compound & system & functional & remark & greatest depth of the Cl (below the host's highest atom, negative above it) [Å] & closest approach of the projectile to any Br atom [Å] & closest approach of the projectile to any Si atom [Å] & greatest recoil energy of any of the slab's Si atoms [eV] & greatest recoil energy of any of the slab's Br atoms [eV] \\
\hline
Br-Si(100)(2×1) with one Si-Br bond on each dimer atom & one impact of a neutral 25 eV Cl atom, perpendicular incidence, target point 0.1 Å from the highest Si, line 0.77 Å from Br lying 2.1 Å above the top and 0.10 Å from Si lying at the top, substrate at 0 K & r2SCAN molecular dynamics & one trajectory, not a mean & -2.85 & 1.50 & 3.02 & 1.10 & 12.75 \\